Ta2N [P-31m], Br_N (site 1 of 2), on 1 of 9 sublattice sites
functional: rev-vdW-DF2
density of states within about 0.4 eV of the Fermi level: 0.531 states/eV per atom

K4Cu2SbBi [Amm2], Se_Sb, on 1 of 4 sublattice sites
functional: r2SCAN
remark: doubtful
net spin moment of the cell: 0.496 μB
largest spin moment on one atom: 0.015 μB

ScSe [P-6m2], I_Se, on 1 of 18 sublattice sites
functional: PET-OMat-S (machine-learned potential)
substitution energy: 1.71 eV

BaSe3 [Cmcm], P substituting for Se (5-fold site), 1 in 24
functional: TM
net spin moment of the cell: 1 μB
largest spin moment on one atom: 0.250 μB

ZrV4W [F-43m], neutral v_V, 24-site supercell
functional: r2SCAN
density of states within about 0.4 eV of the Fermi level: 1.128 states/eV per atom

BaCdBiF, film with its surfaces parallel to the (100) planes, film thickness ~9 Å, plane indexed on the ordered lattice
functional: HSE06
theoretical smallest direct gap: 0.976 eV

Ca2SnBi4 [I4/mmm]
functional: PBEsol
density of states within about 0.4 eV of the Fermi level: 0.468 states/eV per atom

(11-20) RbMgSbBr6 surface [P312], t_film = 7.1 Å
functional: SOGGA
theoretical band gap: 3.12 eV